Q: What does DFT-PBEsol give for PbCd2Te3 [C2/c]?
A: The electronic density of states near the Fermi level (within about 0.4 eV) is 0.195 states/eV per atom.

Task: estimate the DFT (LDA) result for WVS2Te2 [P-6m2] (no spin).
Answer: electronic density of states near the Fermi level (within about 0.4 eV) 0.730 states/eV per atom

Task: estimate the DFT-HSE06 result for In5AlN3Sb3 [P3m1].
Answer: electronic density of states near the Fermi level (within about 0.4 eV) 0.233 states/eV per atom

Task: estimate the DFT-HSE06 result for Mg7P3 [P6_3mc].
Answer: electronic density of states near the Fermi level (within about 0.4 eV) 0.278 states/eV per atom

Task: estimate the WC result for Ni2PdCu6Sn3 [Imm2] (at a pressure of 20 GPa).
Answer: electronic density of states near the Fermi level (within about 0.4 eV) 0.394 states/eV per atom

Task: estimate the SOGGA result for PdSiTe [Pca21].
Answer: electronic density of states near the Fermi level (within about 0.4 eV) 0.195 states/eV per atom, G_VRH 52.46 GPa, Young's modulus E in the Hill approximation 137.3 GPa, νH 0.309, speed of sound (longitudinal, polycrystalline) 5.021 km s⁻¹ and transverse acoustic velocity vT in polycrystalline form 2.642 km s⁻¹

Task: estimate the OFR2 result for CuWS4 [P2/c] (at a pressure of 6 GPa).
Answer: electronic density of states near the Fermi level (within about 0.4 eV) 0.490 states/eV per atom

Task: estimate the HSEsol result for Ba2SrScTi2O9 [P-3m1].
Answer: electronic density of states near the Fermi level (within about 0.4 eV) 0.392 states/eV per atom

Task: estimate the DFT-PBEsol result for Sn3GeSi8 [Cm] (uniaxially strained by -2.25% along [001]).
Answer: electronic density of states near the Fermi level (within about 0.4 eV) 0.115 states/eV per atom, strain energy per atom 3.510 meV per atom and uniaxial tensile stress (negative in compression) -2.023 GPa

Q: What does DFT-PBEsol give for TiCr2AlC2 [P6_3/mmc]?
A: The electronic density of states near the Fermi level (within about 0.4 eV) is 0.673 states/eV per atom, the spin polarisation in the vicinity of the Fermi level is 15.03 %, the G_VRH is 138.3 GPa, the Young's modulus E in the Hill approximation is 331.1 GPa, the elastic tensor component C11 is 348.3 GPa and the elastic tensor component C12 is 44.59 GPa.
Measurements on it find a shear modulus of 133 GPa (ceramic) and a Young's modulus of 315 GPa (ceramic).

Q: What does WC give for Ru4CoPtAl6 [P4/mmm]?
A: The electronic density of states near the Fermi level (within about 0.4 eV) is 0.608 states/eV per atom.

Q: What does vdW-DF3-opt1 give for HfSnPt2S8 [P2/m]?
A: The electronic density of states near the Fermi level (within about 0.4 eV) is 0.183 states/eV per atom.

Q: What does DFT-r2SCAN give for Si3CGe2 [P-4m2]?
A: The electronic density of states near the Fermi level (within about 0.4 eV) is 0.072 states/eV per atom.

Q: What does DFT-HSE06 give for Nb4Mo2Si3Ge [Immm]?
A: The electronic density of states near the Fermi level (within about 0.4 eV) is 0.477 states/eV per atom.

Q: What does DFT-PBEsol give for Nb2NiAl3 [P6_3/mmc]?
A: The electronic density of states near the Fermi level (within about 0.4 eV) is 0.484 states/eV per atom.

Q: What does DFT-PBEsol give for NbAl2Co [I4/mmm] (spins alternating (110) planes)?
A: The electronic density of states near the Fermi level (within about 0.4 eV) is 0.973 states/eV per atom, the maximum local spin moment is 1.133 μB and the total energy with respect to the ferromagnetically initialised solution is -39.19 meV per Co atom.

Q: What does DFT-PBEsol give for Hf6ZrTiN2 [P4/mmm] (P4/mmm order with 33% unlike pairs)?
A: The electronic density of states near the Fermi level (within about 0.4 eV) is 0.854 states/eV per atom and the E − E(Fm-3m ordering) is -7.589 meV per atom.

Task: estimate the DFT-PBEsol result for Nb2MnIr3 [Cmmm] (spins parallel).
Answer: electronic density of states near the Fermi level (within about 0.4 eV) 0.667 states/eV per atom, spin polarisation in the vicinity of the Fermi level -16.12 % and maximum local spin moment 1.315 μB

Task: estimate the rev-vdW-DF2 result for ZrSnTe10 [Amm2] (at 6 GPa) (remark: doubtful: it relaxed to a cell whose proportions differ from the given one's by over 8%).
Answer: electronic density of states near the Fermi level (within about 0.4 eV) 0.498 states/eV per atom

Task: estimate the DFT (LDA) result for Sc6SnGeS4 [C2/m] (uniaxially strained by +2% along [010]).
Answer: electronic density of states near the Fermi level (within about 0.4 eV) 0.556 states/eV per atom

Task: estimate the WC result for PtNiSi2 [Pm] (+1.6% equibiaxial strain in (001)).
Answer: electronic density of states near the Fermi level (within about 0.4 eV) 0.280 states/eV per atom

Task: estimate the DFT-PBEsol result for IrCu11 [P-62m] (+3% equibiaxial strain in (11-20)).
Answer: electronic density of states near the Fermi level (within about 0.4 eV) 0.442 states/eV per atom, strain energy per atom 14.38 meV per atom and half-trace of the in-plane stress tensor (compression negative) 6.833 GPa

Q: What does DFT-HSE06 give for W2Pb2S5Se3 [P3m1] (at a pressure of 1 GPa)?
A: The electronic density of states near the Fermi level (within about 0.4 eV) is 0.245 states/eV per atom.

Q: What does vdW-DF3-opt2 give for V6TeSe [P3] (at a pressure of 6 GPa)?
A: The electronic density of states near the Fermi level (within about 0.4 eV) is 0.627 states/eV per atom.

Q: What does DFT (LDA) give for Ta2Sn2S7Se [P3m1] (at a pressure of 2 GPa)?
A: The electronic density of states near the Fermi level (within about 0.4 eV) is 0.285 states/eV per atom.

Task: estimate the vdW-DF2 result for TiReSe2Te2 [C2/m].
Answer: electronic density of states near the Fermi level (within about 0.4 eV) 0.471 states/eV per atom

Q: What does WC give for Ni2AgCu6Sn3 [Imm2]?
A: The electronic density of states near the Fermi level (within about 0.4 eV) is 0.408 states/eV per atom.

Q: What does GFN1-xTB (tight binding) give for NbMo3SSe7 [P3m1] (-0.8% biaxial strain in the (0001) plane)?
A: The electronic density of states near the Fermi level (within about 0.4 eV) is 0.300 states/eV per atom.

Q: What does DFT-HSE06 give for Ru2Co8Ni [C2/m]?
A: The electronic density of states near the Fermi level (within about 0.4 eV) is 0.357 states/eV per atom, the spin polarisation in the vicinity of the Fermi level is -30.34 % and the maximum local spin moment is 2.154 μB.

Task: estimate the vdW-DF2 result for Co13Fe3 [Amm2].
Answer: electronic density of states near the Fermi level (within about 0.4 eV) 1.269 states/eV per atom, spin polarisation in the vicinity of the Fermi level -33.02 % and maximum local spin moment 2.420 μB

Q: What does mBEEF give for HfTiZr2O2 [P1] (at a pressure of 6 GPa)?
A: The electronic density of states near the Fermi level (within about 0.4 eV) is 0.311 states/eV per atom.

Q: What does rev-vdW-DF2 give for Sn4Ta4TeSe3 [I4mm] ((001) biaxial strain, ε∥ = +2%, ε⊥ = 0)?
A: The electronic density of states near the Fermi level (within about 0.4 eV) is 0.403 states/eV per atom.